Simulation summary

Compound; System; Functional; Remark; Result
wet-etch step in which aqueous HF2⁻ breaks the Ge-Si bond of the SiGe cluster model GeH2(SiH3)-SiH3; no further explicit waters, etchant at 1 mol/L, direct path with no adduct; DLPNO-CCSD(T)/CBS//B3LYP-D4 plus ωB97M-V/SMD solvation; "this method missed its lab check; with so few waters the barrier may be far off; ωB97M-V's barriers for Ge and SiGe are far above those from measured etch rates"; "free energy of activation ΔG_act (25 °C, max. rise from reactants or any prior minimum) 155.7 kJ mol⁻¹; log10 of the per-bond transition state theory rate in s⁻¹ at 25 °C in 1 M etchant -14.5"
neutral hydrolysis in water of the Ti–O bond in the Ti silicate cluster model Ti(OSiH3)2(OH)–OSiH3; 3 further explicit waters, in pure water, hydrolysis; r2SCAN-D4/SMD//B3LYP-D4; "this method missed its lab check; the metal has fewer neighbors than in many solids, so may react far more easily than its film; the metal may hold too few waters; ωB97M-V's barriers on metals are below measured ones; forms with a further bridge, which can be much lower, were left out"; "free energy of activation ΔG_act (25 °C, max. rise from reactants or any prior minimum) 45.5 kJ mol⁻¹; log10 of the Eyring rate constant per bond (s⁻¹) in pure water at 25 °C 4.8"
aqueous cleavage of the Ga-O bond of Ga(OH)2(H2O)-OSn(OH)3 (a cluster model of an oxide of In, Ga, Zn or Sn, such as IGZO or ITO) by acid hydrolysis with H3O⁺; 3 further explicit waters, etchant at 1 mol/L, hydrolysis; r2SCAN-D4/SMD//B3LYP-D4; "this method missed its lab check; a structure keeps a stray imaginary mode; the metal has fewer neighbors than in many solids, so may react far more easily than its film; the metal may hold too few waters; ωB97M-V's barriers on metals are below measured ones; forms with a further bridge, which can be much lower, were left out"; "free energy of activation ΔG_act (25 °C, max. rise from reactants or any prior minimum) 45.0 kJ mol⁻¹; log10 of the per-bond transition state theory rate in s⁻¹ at 25 °C in 1 M etchant 4.9"
Si–N bond rupture upon H3PO4 attack on the silicon nitride model compound SiF3-N(SiH3)2 in aqueous media; 2 further explicit waters, etchant at 1 mol/L, an alternative to the lowest path found, associative path; LC-ωPBE-D3(BJ)/SMD//B3LYP-D4; "this method missed its lab check; ωB97M-V's Si-N barriers are far below those from measured etch rates"; free energy of activation ΔG_act (25 °C, max. rise from reactants or any prior minimum) 34.5 kJ mol⁻¹
wet-etch step in which aqueous F⁻ breaks the Si-H bond on silicon (modeled as the cluster Si(SiH3)3-H); no further explicit waters, etchant at 1 mol/L, associative path; LC-ωPBE-D3(BJ)/SMD//B3LYP-D4; "this method missed its lab check; rough, as its top isn't a saddle; with so few waters the barrier may be far off"; "free energy of activation ΔG_act (25 °C, max. rise from reactants or any prior minimum) 94.2 kJ mol⁻¹; log10 of the per-bond transition state theory rate in s⁻¹ at 25 °C in 1 M etchant -3.7"
aqueous Si(OSiH3)3-OSiH3 + H3PO4 + H3O⁺ reaction (Si–O cleavage, SiO2 cluster model); 3 further explicit waters, etchant at 1 mol/L, its parts already together, an alternative to the lowest path found, associative path; ωB97M-V/SMD//B3LYP-D4; this method missed its lab check; free energy of activation ΔG_act (25 °C, max. rise from reactants or any prior minimum) 81.3 kJ mol⁻¹
Si-Si cleavage reaction between F⁻(aq) and the SiH2(SiH3)-SiH3 cluster model of silicon; 4 further explicit waters, etchant at 1 mol/L, an alternative to the lowest path found, associative path; r2SCAN-D4/SMD//B3LYP-D4; this method missed its lab check; free energy of activation ΔG_act (25 °C, max. rise from reactants or any prior minimum) 108.0 kJ mol⁻¹